- Ni6PtO8 (space group Fm-3m): r2SCAN+U formation energy from the elements -1.12 eV per atom
- YSbO3 (space group Pnma): r2SCAN+rVV10 formation energy from the elements -2.62 eV per atom
- brucite-type nickel(II) hydroxide: r2SCAN+U+rVV10 formation energy from the elements -1.16 eV per atom; vs lab value: formation enthalpy -128.6 kcal/mol (C6 type, 298 K)
- potassium triselenide (space group Aea2): r2SCAN+rVV10 formation energy from the elements -0.94 eV per atom
- SrGa2P2 (space group P63/mmc): r²SCAN formation energy from the elements -0.79 eV per atom
- ordered Sn0.5Ge0.5Te0.5Se0.5 (space group R3m): r2SCAN+rVV10 formation energy from the elements -0.23 eV per atom
- Al2GeTe (space group I-42d): HSE06 formation energy from the elements -0.28 eV per atom
- Zr3Os4Al (space group R-3m): r²SCAN formation energy from the elements -0.57 eV per atom